formula & symmetry & theory & result \\
\hline
FeAlF$_{6}$ & P$\bar{3}$1c, trigonal & r²SCAN+U & nearest-neighbour bond length d(Al–F) 1.81 Å; nearest-neighbour bond length d(Fe–F) 1.94 Å \\
Mn$_{5}$Ir & C2/m, monoclinic & DFT-r2SCAN & density of states at the Fermi level with spin-orbit coupling 0.60 per eV per atom; cohesive energy including spin-orbit coupling 3.98 eV atom⁻¹ \\